Simulation summary

Within HISS, a Si dangling bond (backed by three Si) with N in place of the Si near the interface of SiO2 on Si0.75Ge0.25(001) strained to Si (in the Si0.75Ge0.25, 0.8 Å away from interface 2) (remark: one site in one model; one charge is only metastable; the same calculation in HSE06 missed its lab check) is found to have a Fermi level position above the Si0.75Ge0.25 VBM where the stable charge state changes between 0 and -1 of 1.42 eV and a Fermi level position above the Si0.75Ge0.25 VBM where the stable charge state changes between -1 and -2 of 1.62 eV.